Formula  System  Theory  Remark  Surface segregation energy from a substitutional site in bulk Rh, solute left at its as-cleaved site (negative if bound) [eV]
Cu at the Σ9 symmetric tilt grain boundary with [1-10] tilt axis and (114) habit plane in fcc Rh  1.23 nm² per solute atom  r²SCAN  not checked against measurements; the host has moments that may be an artifact; the fracture surfaces are metastable  -0.53